rev-vdW-DF2 predicts that the band of the bend of SiH bonded to three Si (2 modes per cell) at the reacting site after the step SiH3Cl(g) → SiH2Cl* + H* (at neighbouring atoms of two dimers in one row (bare Si and bare Ge)) on silicon (001) (clean, 2x1 reconstruction) (computational cell 2.4 nm² in area) (remark: not checked against measurements; the product may have lower forms) has an infrared intensity per cell for polarization perpendicular to the surface of 0.1 km/mol.